DFT results

Crystal, Symmetry, Method, Remark, net spin moment [Bohr magnetons per atom]
InNb6Te3Se5, P-6, r2SCAN+rVV10, -, 0.00
Al2SeS, P3m1, rev-vdW-DF2, -, 0.00
Hf5N2, C2/c, r²SCAN, -, 0.00
Rb2AgBiF6, Fm-3m, optB86b-vdW, -, 0.00
Gd8Lu7IrO24, P-1, r²SCAN, the magnetic order is undecided, 0.00
Ca3SiO4Cl2, P21/c, r²SCAN, -, 0.00
chalcopyrite MgSnAs2, I-42d, HSE06, -, 0.00
CrSe2, P-3m1, rev-vdW-DF2, the magnetic order is undecided, 0.73
La17Bi6GaO36, P1, r2SCANh, -, 0.00
Sn(CO3)2, Pa-3, r2SCAN+rVV10, -, 0.00
Ti4N5, I4/m, PBEsol, -, 0.00
Ta3Nb2B6, Cmmm, r²SCAN, -, 0.00